* GeMoRu(11-20) surface in P-6m2, 4.2 Å thick: DFT (PBEsol) work function Φ 4.63 eV
* C2SbSnZr4 in P-6m2: OFR2 (remark: doubtful: it includes the strain energy of another functional's geometry) enthalpy of formation -0.91 eV atom⁻¹
* hexagonal LiO in P63/mmc, As substituting for O, 25% As: rSCAN (remark: doubtful) total spin magnetic moment of the cell 0.076 Bohr magnetons, largest local spin magnetic moment μ_spin 0.031 Bohr magnetons
* ThSi2-type yttrium disilicide in I41/amd, silver substitutional on silicon, Ag doping level: 5%: hybrid DFT (HSE06) density of states within about 0.4 eV of the Fermi energy 0.337 states/eV per atom